AgLa3SiS7 in P6_3, #173, silicon-site vacancy (VSi) by HSE06 -> transition level above valence band (-2/-4) 2.14 eV, transition level below conduction band (-2/-4) 0.66 eV
chalcopyrite GaCuSe2 in I-42d, #122, selenium interstitial (Se_{i}) by HSE06 -> transition level above valence band (+1/0) 0.09 eV, transition level below conduction band (+1/0) 1.33 eV
wurtzite GaN in P63mc, F on N's site next to S on N's site by HSE06 -> transition level above valence band (+3/+1) 1.83 eV, transition level below conduction band (+3/+1) 1.37 eV
GaCdCuS3 in Cm, #8, cadmium on the copper site (CdCu) by r²SCAN with HSE06 band edges -> transition level above valence band (+1/0) 1.39 eV, transition level below conduction band (+1/0) 0.02 eV
orthorhombic Ru2Ge3, gallium on the germanium site (GaGe), Wyckoff 8d, x = 0.17, y = 0.07, z = 0.59 by HSE06 -> transition level above valence band (0/-1) 0.00 eV, transition level below conduction band (0/-1) 0.87 eV
Bi2Sr2O2S3 in C2/m, #12, nitrogen on the sulfur site (NS), Wyck. 4i, x/a = 0.37, y/b = 0, z/c = 0.29 by DD-RSH-CAM -> transition level above valence band (0/-1) 0.73 eV, transition level below conduction band (0/-1) 1.54 eV
rhombohedral TiBaO3, ruthenium on the barium site (RuBa) by DD-RSH-CAM (remark: further charges may be stable) -> transition level above valence band (+4/+2) 1.61 eV, transition level below conduction band (+4/+2) 3.61 eV, transition level above valence band (+2/+1) 2.26 eV, transition level below conduction band (+2/+1) 2.96 eV, transition level above valence band (+1/0) 3.20 eV, transition level below conduction band (+1/0) 2.02 eV
beta-Ga2O3, nitrogen on the oxygen site complexed with a gallium-site vacancy (NO–VGa) by r2SCAN (remark: N_O–v_Ga(-4) may not be converged; N_O–v_Ga can rearrange into a lower defect) -> transition level above valence band (-3/-4) 2.76 eV